First-principles data

Compound  Symmetry  Case  Functional  Remark  Result
Ga2O3 (gallium oxide)  C2/m  β-Ga2O3 structure type with b < c < a and β = 104°, under (001) biaxial tension, equal in-plane strains, zero out-of-plane normal stress  PBEsol  past the first instability in r2SCAN  average biaxial true stress at 12% equibiaxial strain 23.9 GPa
the gas-phase reaction HfCp(NH2)3 → HfCp(NH2)2 + NH2  -  -  a collision-limit estimate on CCSD(T)//PBE0-D3(BJ)  not checked against measurements  log10(k∞,max/s⁻¹) at 200 °C -28.1; log10(k∞,max/s⁻¹) at 300 °C -20.0; log10(k∞,max/s⁻¹) at 400 °C -14.3
OH-covered amorphous SiO2 (4.1 nm⁻²)  -  etch step (*O)SiF3 + HCl(g) → *OH + SiClF3(g) (HCl breaking the last Si-O back bond; once the site has reacted with 2 HF), one Si at the site coordinated before the step to F at 1.57, 1.57 and 1.57 Å and O at 1.59 Å, 1.45 nm² simulation cell  transition-state theory on HSE06-D3(BJ)//r²SCAN+rVV10  r2SCAN+rVV10 missed its lab check on barriers; one patch of a glass that a learned potential made; one site of one small amorphous model; the surface is metastable, as it has a lower form  log10 of the pseudo-first-order rate constant in s⁻¹ per free site, from the gas at 1 Torr and 25 °C -14.9; log10 of the pseudo-first-order rate constant in s⁻¹ per free site, from the gas at 1 Torr and 250 °C -7.7; log10 of the pseudo-first-order rate constant in s⁻¹ per free site, from the gas at 1 Torr and 600 °C -3.8; log10 of the unimolecular rate constant in s⁻¹ at 25 °C, adsorbed state to transition state -14.2; log10 of the unimolecular rate constant in s⁻¹ at 250 °C, adsorbed state to transition state -2.9; log10 of the unimolecular rate constant in s⁻¹ at 600 °C, adsorbed state to transition state 3.1
aqueous cleavage of the Si-O bond of SiH3-OSiH3 (a cluster model of hydrogen silsesquioxane) by acid hydrolysis with H3O⁺  -  associative attack at 1 molar etchant, with 3 more water molecules included explicitly  DLPNO-CCSD(T)/CBS//B3LYP-D4 plus ωB97M-V/SMD solvation  this method missed its lab check; no saddle was found, so a constrained structure stands in for it; in ωB97M-V/SMD it lies below a neighboring minimum, so is no barrier from that side; probably too high, as the hydronium must stay beside the bond  Gibbs free energy change at 25 °C from the separated reactants to transition state 1 (Si-O bond-forming step) 70.5 kJ/mol
reaction Co(tmeda)Cl* → Co(tmeda)* + Cl* on Al/Co-terminated CoAl(110)  -  tmeda: tetramethylethylenediamine  rev-vdW-DF2  this method missed its lab check; the program warned about an electronic state  reaction barrier measured from the adsorbed reactant 0.04 eV
amorphous In-Zn mixed oxide with a molar In-to-Zn ratio of 1:1  -  In atom (with a share of the trapped electrons; neighbours O at 2.06, 2.23, 2.24 and 2.26 Å; nearest metal Zn at 2.73 Å; 4.39 Å from the defect) at interstitial H (charge -1; as a hydroxyl; nearest metals Zn at 2.4 Å, Zn at 2.5 Å, In at 2.5 Å, In at 2.6 Å and In at 2.7 Å)  r2SCAN  such values missed their lab check, which had only other elements; a learned potential made the glass; it may ionize in a larger cell; metals trap two of the electrons, and in HSE06 such forms are almost never as stable as charge +1; includes a lasting rearrangement of the glass  nuclear quadrupole interaction constant C_Q(¹¹⁵In) -230 MHz; asymmetry ηQ of the quadrupole coupling tensor 0.55
Ru (ruthenium)  P63/mmc  F at an interstitial site, energetically preferred site, F with 4 neighboring Ru, referenced to F2 gas  r²SCAN+rVV10 on rescaled r²SCAN geometries  not checked against measurements  energy of solution ΔE_sol (ZPE not included) 3.14 eV; dissolution energy with r2SCAN zero-point correction 3.20 eV
gaseous RuH(cymene)I  -  cymene: p-cymene  ωB97X-D3(BJ)  -  magnitude of the dipole moment 6.71 D